hydroxylated cubic bixbyite In2O3(111) (3.4 bridging OH/nm²), surface In atom (bonded to 5 O, and to O of the adsorbate; 1.4 Å below the adsorbate-free surface's top heavy atom; one of 2 alike) beside the adsorbed product of the step OH* + EtOH → OEt* + H2O, adsorbed at a surface density of 0.56 × 10¹⁴ per cm²; HSE06 ΔSCF on r²SCAN+rVV10 geometries (remark: the product may have lower forms); core-level In 3d5/2 binding-energy shift (relative to the substrate's own line) 0.19 eV
a-InGaZnO4 (6.9 OH/nm²), surface In atom (bonded to 5 O; 3.8 Å below the adsorbate-free surface's top heavy atom) beside the adsorbed product of the step O-H* + O-AlCl2* → (O)2AlCl* + HCl (earlier: AlCl3 monomer binds at O-H and loses Cl as HCl), adsorbed at a surface density of 0.86 × 10¹⁴ per cm²; r²SCAN ΔSCF on r²SCAN+rVV10 geometries (remark: its lab check passed, but had no case like this; one small patch, and a learned potential made the glass; the surface is metastable, as it has a lower form; the product may have lower forms); core-level In 3d5/2 binding-energy shift (relative to the substrate's own line) 0.22 eV; initial-state part of the In 3d5/2 shift (relative to the substrate's own line) 0.19 eV; final-state (screening) part of the In 3d5/2 shift (relative to the substrate's own line) 0.03 eV
dimerized (100) surface of Si0.5Ge0.5 with (2×1) periodicity and one hydrogen atom adsorbed on each dimer atom, In atom (in Cl3In; bonded to 3 Cl, and to Ge of the surface) of reacted InCl3 (inserted into a surface Ge-Si bond), adsorbed at a surface density of 0.82 × 10¹⁴ per cm²; HSE06 ΔSCF on r²SCAN+rVV10 geometries (remark: not checked against measurements; one random arrangement of the alloy; other products may be lower); core-level In 3d5/2 binding-energy shift (relative to In bonded to 3 Cl in gaseous InCl3) -3.72 eV
bare 4H-polytype SiC(11-20), In atom (in CH3In; bonded to C, and to C and Si of the surface) of reacted InMe3 (split into CH3In (on C and Si), CH3 (on Si) and CH3 (on C)), adsorbed at a surface density of 0.93 × 10¹⁴ per cm²; PBEsol ΔSCF on r²SCAN+rVV10 geometries (remark: not checked against measurements; other products may be lower); core-level In 3d5/2 binding-energy shift (relative to In bonded to 3 C in gaseous InMe3) -1.04 eV
bare InAs (110) substrate, surface In atom (bonded to 3 As, and to C of the adsorbate; 0.1 Å below the adsorbate-free surface's top heavy atom) beside the adsorbed product of the step InMe3 → InMe2* + Me*, adsorbed at a surface density of 0.64 × 10¹⁴ per cm²; PBEsol ΔSCF on r²SCAN+rVV10 geometries (remark: its lab check passed, but had no case like this; the product may have lower forms); core-level In 3d5/2 binding-energy shift (relative to the substrate's own line) -0.29 eV